Simulation summary

Q: What does r2SCAN meta-GGA give for hexagonal Ta₂RhGa₃ (P6₃/mmc)?
A: The field gradient Vzz (Ga) is -5.70 ×10²¹ V/m², the field gradient's asymmetry (Ga) is 0.60, the quadrupole coupling size (Ga) is 23.6 MHz and the highest NQR line (Ga) is 12.5 MHz.

Task: estimate the r2SCAN meta-GGA result for LiCuTe (P4/nmm).
Answer: field gradient Vzz (Li) 0.006 ×10²¹ V/m², field gradient's asymmetry (Li) 0.00, quadrupole coupling size (Li) 0.0057 MHz, highest NQR line (Li) 0.0028 MHz, field gradient Vzz (Cu) -0.74 ×10²¹ V/m² and field gradient's asymmetry (Cu) 0.00

Task: estimate the r2SCAN meta-GGA result for tetragonal Ba₅Ge₃F (I4/mcm).
Answer: field gradient Vzz (F) 0.26 ×10²¹ V/m² and field gradient's asymmetry (F) 0.00

Task: estimate the r2SCAN meta-GGA result for rhombohedral Sc₄MgRh₂ (R3̄m).
Answer: field gradient Vzz (Mg) 0.62 ×10²¹ V/m², field gradient's asymmetry (Mg) 0.00, quadrupole coupling size (Mg) 2.97 MHz, highest NQR line (Mg) 0.890 MHz, field gradient Vzz (Rh) 17.2 ×10²¹ V/m² and field gradient's asymmetry (Rh) 0.00

Q: What does r2SCAN+rVV10 give for C22H18CuN2O18Yb2 (P-1)?
A: The field gradient Vzz (N) is -5.64 ×10²¹ V/m², the field gradient's asymmetry (N) is 0.08, the quadrupole coupling size (N) is 2.79 MHz, the highest NQR line (N) is 2.14 MHz, the field gradient Vzz (Cu) is -9.12 ×10²¹ V/m² and the field gradient's asymmetry (Cu) is 0.49.

Task: estimate the r2SCAN meta-GGA result for monoclinic RuRhPt₂ (Cm).
Answer: field gradient Vzz (Ru) 2.09 ×10²¹ V/m², field gradient's asymmetry (Ru) 0.91, quadrupole coupling size (Ru) 23.3 MHz, highest NQR line (Ru) 6.25 MHz, field gradient Vzz (Rh) 2.03 ×10²¹ V/m² and field gradient's asymmetry (Rh) 0.59

Task: estimate the r2SCAN+rVV10 result for NiThI (C2/m).
Answer: field gradient Vzz (Ni) 9.07 ×10²¹ V/m², field gradient's asymmetry (Ni) 0.25, quadrupole coupling size (Ni) 35.5 MHz, highest NQR line (Ni) 18.0 MHz, field gradient Vzz (Th) -16.1 ×10²¹ V/m² and field gradient's asymmetry (Th) 0.68

Task: estimate the r2SCAN+rVV10 result for monoclinic C₄H₈Cl₄NOP (P2₁/c).
Answer: field gradient Vzz (P) -6.94 ×10²¹ V/m², field gradient's asymmetry (P) 0.47, field gradient Vzz (O) 7.77 ×10²¹ V/m², field gradient's asymmetry (O) 0.01, quadrupole coupling size (O) 4.81 MHz and highest NQR line (O) 1.44 MHz

Q: What does r2SCAN meta-GGA give for monoclinic RbC₄N₅ (P2₁/c)?
A: The field gradient Vzz (Rb) is 3.55 ×10²¹ V/m², the field gradient's asymmetry (Rb) is 0.39, the quadrupole coupling size (Rb) is 11.4 MHz and the highest NQR line (Rb) is 5.86 MHz.

Task: estimate the r2SCAN meta-GGA result for Ba2Al7Ge (P-4m2).
Answer: field gradient Vzz (Ba) 2.33 ×10²¹ V/m², field gradient's asymmetry (Ba) 0.83, quadrupole coupling size (Ba) 13.3 MHz, highest NQR line (Ba) 7.38 MHz, field gradient Vzz (Ge) -10.8 ×10²¹ V/m² and field gradient's asymmetry (Ge) 0.00

Q: What does r2SCAN meta-GGA give for hexagonal Ti₄ZnC₂As (P6̄m2)?
A: The field gradient Vzz (As) is -13.8 ×10²¹ V/m², the field gradient's asymmetry (As) is 0.00, the quadrupole coupling size (As) is 104 MHz and the highest NQR line (As) is 52.0 MHz.

Q: What does r2SCAN meta-GGA give for rhombohedral Ti₄NbN₂ (R3̄m)?
A: The field gradient Vzz (Nb) is -2.12 ×10²¹ V/m², the field gradient's asymmetry (Nb) is 0.00, the quadrupole coupling size (Nb) is 16.4 MHz, the highest NQR line (Nb) is 2.74 MHz, the field gradient Vzz (N) is 0.18 ×10²¹ V/m² and the field gradient's asymmetry (N) is 0.00.

Q: What does r2SCAN meta-GGA give for orthorhombic ScUSe₃ (Cmcm)?
A: The field gradient Vzz (Sc) is -1.12 ×10²¹ V/m², the field gradient's asymmetry (Sc) is 0.12, the quadrupole coupling size (Sc) is 5.98 MHz and the highest NQR line (Sc) is 1.28 MHz.

Q: What does r2SCAN meta-GGA give for orthorhombic ZrMnGa (Imma)?
A: The field gradient Vzz (Zr) is 3.74 ×10²¹ V/m², the field gradient's asymmetry (Zr) is 0.84, the quadrupole coupling size (Zr) is 15.9 MHz, the highest NQR line (Zr) is 4.32 MHz, the field gradient Vzz (Mn) is 2.66 ×10²¹ V/m² and the field gradient's asymmetry (Mn) is 0.73.

Task: estimate the r2SCAN+rVV10 result for triclinic C₁₂H₉N₃O₂S (P1̄).
Answer: field gradient Vzz (S) 20.7 ×10²¹ V/m², field gradient's asymmetry (S) 0.67, quadrupole coupling size (S) 34.8 MHz and highest NQR line (S) 18.7 MHz

Q: What does r2SCAN meta-GGA give for orthorhombic Ca₂Cu₂Zn (Immm)?
A: The field gradient Vzz (Ca) is -1.50 ×10²¹ V/m², the field gradient's asymmetry (Ca) is 0.52, the quadrupole coupling size (Ca) is 1.48 MHz, the highest NQR line (Ca) is 0.309 MHz, the field gradient Vzz (Cu) is 4.78 ×10²¹ V/m² and the field gradient's asymmetry (Cu) is 0.49.

Task: estimate the r2SCAN meta-GGA result for tetragonal MgTi₂Co₂ (P4/mbm).
Answer: field gradient Vzz (Mg) 3.06 ×10²¹ V/m², field gradient's asymmetry (Mg) 0.03, quadrupole coupling size (Mg) 14.7 MHz, highest NQR line (Mg) 4.42 MHz, field gradient Vzz (Ti) 3.37 ×10²¹ V/m² and field gradient's asymmetry (Ti) 0.30

Q: What does r2SCAN meta-GGA give for orthorhombic AgSc₆S₄ (Cmcm)?
A: The field gradient Vzz (Ag) is -7.39 ×10²¹ V/m² and the field gradient's asymmetry (Ag) is 0.28.

Task: estimate the r2SCAN+rVV10 result for TlHoSiS4 (P21/m).
Answer: field gradient Vzz (Tl) 6.52 ×10²¹ V/m², field gradient's asymmetry (Tl) 0.10, field gradient Vzz (Si) -1.08 ×10²¹ V/m² and field gradient's asymmetry (Si) 0.28

Q: What does r2SCAN+rVV10 give for monoclinic CsSrPS₄ (P2₁/m)?
A: The field gradient Vzz (Cs) is 6.03 ×10²¹ V/m², the field gradient's asymmetry (Cs) is 0.89, the quadrupole coupling size (Cs) is 0.500 MHz, the highest NQR line (Cs) is 0.098 MHz, the field gradient Vzz (Sr) is -3.92 ×10²¹ V/m² and the field gradient's asymmetry (Sr) is 0.62.

Q: What does r2SCAN meta-GGA give for tetragonal Rh₂InSi (P4/mmm)?
A: The field gradient Vzz (Si) is -1.09 ×10²¹ V/m² and the field gradient's asymmetry (Si) is 0.00.

Task: estimate the r2SCAN meta-GGA result for Cu2V2O7 (Fdd2).
Answer: field gradient Vzz (Cu) -13.4 ×10²¹ V/m², field gradient's asymmetry (Cu) 0.39, quadrupole coupling size (Cu) 71.4 MHz, highest NQR line (Cu) 36.6 MHz, field gradient Vzz (V) 4.19 ×10²¹ V/m² and field gradient's asymmetry (V) 0.58

Q: What does r2SCAN meta-GGA give for tetragonal CrMnCo₂ (P4/mmm)?
A: The field gradient Vzz (Cr) is -2.23 ×10²¹ V/m², the field gradient's asymmetry (Cr) is 0.00, the quadrupole coupling size (Cr) is 8.08 MHz, the highest NQR line (Cr) is 4.04 MHz, the field gradient Vzz (Mn) is -3.03 ×10²¹ V/m² and the field gradient's asymmetry (Mn) is 0.00.

Task: estimate the r2SCAN meta-GGA result for tetragonal MnPd₅Sb (P4/mmm).
Answer: field gradient Vzz (Mn) -0.26 ×10²¹ V/m², field gradient's asymmetry (Mn) 0.00, quadrupole coupling size (Mn) 2.07 MHz, highest NQR line (Mn) 0.621 MHz, field gradient Vzz (Sb) -4.24 ×10²¹ V/m² and field gradient's asymmetry (Sb) 0.00